DFT results

SiCl2 adsorbed on Ni-terminated δ-Ni2Si(100) (axes b < a < c) was studied in detailed balance with unit sticking on optB88-vdW//rev-vdW-DF2 (remark: the same calculation in rev-vdW-DF2 missed its lab check on binding energies), where its log10 of the desorption rate constant in s⁻¹ at 200 °C equals -9.3, its log10 of the desorption rate constant in s⁻¹ at 300 °C equals -4.7 and its log10 of the desorption rate constant in s⁻¹ at 400 °C equals -1.5.
Within detailed balance with unit sticking on rev-vdW-DF2, CH3NCH2 adsorbed on Cu(111) (remark: this method missed its lab check on binding energies) is found to have a log10 of the desorption rate constant in s⁻¹ at 200 °C of 8.9, a log10 of the desorption rate constant in s⁻¹ at 300 °C of 10.2 and a log10 of the desorption rate constant in s⁻¹ at 400 °C of 11.0.
Si(CH$_3$)$_3$(OH)* on Mo(110) was studied in detailed balance with unit sticking on rev-vdW-DF2 (remark: this method missed its lab check on binding energies), where its log10 of the desorption rate constant in s⁻¹ at 200 °C equals 6.5, its log10 of the desorption rate constant in s⁻¹ at 300 °C equals 8.2 and its log10 of the desorption rate constant in s⁻¹ at 400 °C equals 9.4.
Within detailed balance with unit sticking on r²SCAN+rVV10//rev-vdW-DF2, TaF$_5$(ads) on nitrogen-terminated ε-TaN(10$\bar{1}$1) (remark: the same calculation in rev-vdW-DF2 missed its lab check on binding energies; some starts fell apart, so it may be short-lived) is found to have a log10 of the desorption rate constant in s⁻¹ at 200 °C of -22.8, a log10 of the desorption rate constant in s⁻¹ at 300 °C of -15.7 and a log10 of the desorption rate constant in s⁻¹ at 400 °C of -10.8.
Within detailed balance with unit sticking on RPBE//rev-vdW-DF2, CH$_3$C(O)NCH$_2$* on Ru(10$\bar{1}$5) (remark: the same calculation in rev-vdW-DF2 missed its lab check on binding energies) is found to have a log10 of the desorption rate constant in s⁻¹ at 200 °C of -3.4, a log10 of the desorption rate constant in s⁻¹ at 300 °C of 0.3 and a log10 of the desorption rate constant in s⁻¹ at 400 °C of 3.0.
HCN adsorbate on the silicon-terminated (112) face of tetragonal-phase MoSi$_2$ was studied in detailed balance with unit sticking on RPBE//rev-vdW-DF2 (remark: the same calculation in rev-vdW-DF2 missed its lab check on binding energies; the surface itself rearranges), where its log10 of the desorption rate constant in s⁻¹ at 200 °C equals 8.6, its log10 of the desorption rate constant in s⁻¹ at 300 °C equals 10.1 and its log10 of the desorption rate constant in s⁻¹ at 400 °C equals 11.2.
Within detailed balance with unit sticking on RPBE//rev-vdW-DF2, Rh(CH2CHCH2)(CO)2 adsorbed on Si-terminated MnP-type RhSi(011) (axes b < a < c) (remark: the same calculation in rev-vdW-DF2 missed its lab check on binding energies) is found to have a log10 of the desorption rate constant in s⁻¹ at 200 °C of 9.2, a log10 of the desorption rate constant in s⁻¹ at 300 °C of 10.9 and a log10 of the desorption rate constant in s⁻¹ at 400 °C of 12.2.
Within detailed balance with unit sticking on optB88-vdW//rev-vdW-DF2, surface-bound MoOBr$_2$ on silicon-terminated Mo$_5$Si$_3$(110) (remark: the same calculation in rev-vdW-DF2 missed its lab check on binding energies) is found to have a log10 of the desorption rate constant in s⁻¹ at 200 °C of -24.1, a log10 of the desorption rate constant in s⁻¹ at 300 °C of -16.5 and a log10 of the desorption rate constant in s⁻¹ at 400 °C of -11.2.